Compound	Case	Method	Remark	Result
interstitial H in amorphous Sn-Zn-O with an Sn/Zn atomic ratio of 1/1	sample-averaged, E$_F$ = CBM, ½H$_2$ reference	DD-PBE0	a learned potential made the glass; not checked against measurements	ΔE$_f$ of the most stable configuration among the sites, q = +1 -0.90 eV; defect formation energy at the lowest-energy site (q = -1, only the hydride counted for q = -1) 0.50 eV
pristine Cu(111) surface	reaction ZnEt* → Zn* + Et* (further dissociation; following ZnEt2 → ZnEt* + Et*; the grafted Zn is bonded to three Cu of the surface), A = 0.88 nm² per surface cell	rev-vdW-DF2//r2SCAN+rVV10	not checked against measurements; other bonds change too	E$_a$ 0.97 eV; reverse activation barrier E$_a$(rev) 0.29 eV